First-principles data

At the r2SCAN level, tetragonal MgScNO (space group P4/mmm) shows a C33 of 363.4 GPa, a C44 of 160.0 GPa, a νH of 0.191, a polycrystalline P-wave velocity of 9.963 km/s, a S-wave velocity of the polycrystalline material of 6.159 km/s and a ΘD (elastic) of 920.5 K.